Calculated properties

In-Ga-Zn oxide (amorphous, 10:1:1 metal atomic ratio), O atom (bonded to 4 In; 3.03 Å from the defect) at an O vacancy (charge +2; the missing O was bonded to 3 In; nearest metals In at 1.8 Å, In at 2.4 Å, In at 2.5 Å, In at 3.2 Å and In at 3.3 Å)
functional: DFT-r2SCAN
remark: not checked against measurements; a learned potential made the glass; without the cell's charged background, about 0.2 eV higher per unit of positive charge; with the core hole its sign may differ
initial-state contribution to the O 1s binding energy shift from the average over O atoms in the defect-free film: 0.22 eV
initial-state oxygen 1s core-electron binding energy minus that of the same atom without the defect: 0.22 eV

amorphous In-Ga-Zn oxide (In:Ga:Zn = 3:2:1), O atom (bonded to 2 Ga and 1 Zn; 3.32 Å from the defect) at interstitial H (charge +1; as a hydroxyl; nearest metals Ga at 2.4 Å, Ga at 2.6 Å, Ga at 2.6 Å, In at 2.6 Å and In at 2.9 Å)
functional: DFT-r2SCAN
remark: not checked against measurements; a learned potential made the glass; without the cell's charged background, about 0.2 eV higher per unit of positive charge; with the core hole its sign may differ
initial-state contribution to the O 1s binding energy shift from the average over O atoms in the defect-free film: 0.63 eV
initial-state oxygen 1s core-electron binding energy minus that of the same atom without the defect: 0.08 eV

amorphous oxide of In and Zn in the atomic ratio 1:3, O atom (bonded to 1 In and 3 Zn; 2.95 Å from the defect) at an O vacancy holding one H (charge +1; as H on metal; the missing O was bonded to 1 In and 3 Zn; nearest metals Zn at 1.8 Å, Zn at 2.0 Å, In at 2.4 Å, Zn at 2.5 Å and Zn at 3.0 Å)
functional: DFT-r2SCAN
remark: not checked against measurements; a learned potential made the glass; without the cell's charged background, about 0.2 eV higher per unit of positive charge; with the core hole its sign may differ
initial-state contribution to the O 1s binding energy shift from the average over O atoms in the defect-free film: 0.33 eV
initial-state oxygen 1s core-electron binding energy minus that of the same atom without the defect: 0.18 eV

amorphous In-Ga oxide (In:Ga = 1:2), O atom (bonded to 2 In and 2 Ga; 3.65 Å from the defect) at an O vacancy (charge +2; the missing O was bonded to 1 In and 2 Ga; nearest metals Ga at 2.1 Å, In at 2.1 Å, Ga at 2.2 Å, Ga at 2.6 Å and Ga at 3.4 Å)
functional: DFT-r2SCAN
remark: not checked against measurements; a learned potential made the glass; without the cell's charged background, about 0.2 eV higher per unit of positive charge; with the core hole its sign may differ
initial-state contribution to the O 1s binding energy shift from the average over O atoms in the defect-free film: 0.20 eV
initial-state oxygen 1s core-electron binding energy minus that of the same atom without the defect: 0.08 eV

In-Ga-Zn oxide (amorphous, 1:2:1 metal atomic ratio), O atom (bonded to 2 In and 2 Ga; 3.10 Å from the defect) at interstitial H (charge +1; as a hydroxyl; nearest metals Ga at 2.3 Å, In at 2.6 Å, Ga at 2.8 Å, Ga at 2.8 Å and Ga at 2.9 Å)
functional: DFT-r2SCAN
remark: not checked against measurements; a learned potential made the glass; without the cell's charged background, about 0.2 eV higher per unit of positive charge; with the core hole its sign may differ
initial-state contribution to the O 1s binding energy shift from the average over O atoms in the defect-free film: 0.06 eV
initial-state oxygen 1s core-electron binding energy minus that of the same atom without the defect: 0.00 eV

amorphous In-Ga oxide (In:Ga = 2:1), O atom (bonded to 1 In and 2 Ga; 3.30 Å from the defect) at interstitial H (charge +1; as a hydroxyl; nearest metals In at 2.5 Å, In at 2.7 Å, In at 2.7 Å, In at 2.8 Å and In at 2.9 Å)
functional: DFT-r2SCAN
remark: not checked against measurements; a learned potential made the glass; without the cell's charged background, about 0.2 eV higher per unit of positive charge; with the core hole its sign may differ
initial-state contribution to the O 1s binding energy shift from the average over O atoms in the defect-free film: 0.46 eV
initial-state oxygen 1s core-electron binding energy minus that of the same atom without the defect: 0.10 eV

amorphous oxide of Ga and Zn in the atomic ratio 1:1, O atom (bonded to 1 Ga and 2 Zn; 3.42 Å from the defect) at an O vacancy holding two H (charge +2; as one H on metal and a hydroxyl; the missing O was bonded to 2 Ga and 1 Zn; nearest metals Zn at 1.7 Å, Ga at 1.8 Å, Ga at 3.0 Å, Ga at 3.1 Å and Ga at 3.6 Å)
functional: DFT-r2SCAN
remark: not checked against measurements; a learned potential made the glass; includes a lasting rearrangement of the glass; without the cell's charged background, about 0.2 eV higher per unit of positive charge; with the core hole its sign may differ
initial-state contribution to the O 1s binding energy shift from the average over O atoms in the defect-free film: -0.47 eV
initial-state oxygen 1s core-electron binding energy minus that of the same atom without the defect: 0.03 eV

amorphous Ga-Zn oxide (Ga:Zn = 2:1), O atom (bonded to 3 Ga; 3.48 Å from the defect) at an O vacancy with two H 3.4 and 5.8 Å away (charge +2; as one H on metal and a hydroxyl; the missing O was bonded to 2 Ga and 1 Zn; the metals nearest to the vacant site are Ga at 1.7 Å, Ga at 2.0 Å, Zn at 2.2 Å, Ga at 3.3 Å and Zn at 3.4 Å)
functional: DFT-r2SCAN
remark: not checked against measurements; a learned potential made the glass; includes a lasting rearrangement of the glass; without the cell's charged background, about 0.2 eV higher per unit of positive charge; with the core hole its sign may differ
initial-state contribution to the O 1s binding energy shift from the average over O atoms in the defect-free film: 0.23 eV
initial-state oxygen 1s core-electron binding energy minus that of the same atom without the defect: 0.05 eV

In-Ga-Zn oxide (amorphous, 1:4:1 metal atomic ratio), O atom (bonded to 3 Ga and 1 Zn; 2.72 Å from the defect) at interstitial H (charge -1; as a hydroxyl; nearest metals Ga at 2.4 Å, Ga at 2.5 Å, In at 2.5 Å, Ga at 3.3 Å and Ga at 3.5 Å)
functional: DFT-r2SCAN
remark: not checked against measurements; a learned potential made the glass; the structure isn't a minimum in HSE06; metals trap two of the electrons, and in HSE06 such forms are almost never as stable as charge +1; includes a lasting rearrangement of the glass; without the cell's charged background, about 0.2 eV higher per unit of positive charge; with the core hole its sign may differ
initial-state contribution to the O 1s binding energy shift from the average over O atoms in the defect-free film: 0.09 eV
initial-state oxygen 1s core-electron binding energy minus that of the same atom without the defect: 0.20 eV

amorphous In-Ga-Zn oxide (In:Ga:Zn = 2:1:2), O atom (bonded to 2 In and 2 Ga; 3.38 Å from the defect) at an O vacancy (charge 0; the missing O was bonded to 2 In and 1 Zn; nearest metals In at 1.9 Å, Zn at 2.3 Å, Zn at 2.6 Å, In at 2.7 Å and Zn at 3.2 Å)
functional: DFT-r2SCAN
remark: not checked against measurements; a learned potential made the glass; it may ionize in a larger cell; with the core hole its sign may differ
initial-state contribution to the O 1s binding energy shift from the average over O atoms in the defect-free film: 0.54 eV
initial-state oxygen 1s core-electron binding energy minus that of the same atom without the defect: -0.25 eV

amorphous In-Ga-Zn oxide (In:Ga:Zn = 4:2:3), O atom (bonded to 2 In and 1 Zn; 2.97 Å from the defect) at an O vacancy (charge 0; the missing O was bonded to 1 In, 1 Ga and 2 Zn; nearest metals Ga at 1.5 Å, Zn at 1.7 Å, Zn at 2.1 Å, In at 2.4 Å and Zn at 3.4 Å)
functional: DFT-r2SCAN
remark: not checked against measurements; a learned potential made the glass; with the core hole its sign may differ
initial-state contribution to the O 1s binding energy shift from the average over O atoms in the defect-free film: -0.09 eV
initial-state oxygen 1s core-electron binding energy minus that of the same atom without the defect: 0.23 eV

amorphous oxide of In and Ga in the atomic ratio 3:1, O atom (neighbours Ga at 1.82 Å (which has 4 O), Ga at 1.84 Å (5 O), In at 2.14 Å (6 O)), sample 7, generated by quenching, no defect introduced
functional: DFT-r2SCAN
remark: not checked against measurements; a learned potential made the glass
initial-state contribution to the O 1s binding energy shift from the average over O atoms in the defect-free film: -0.26 eV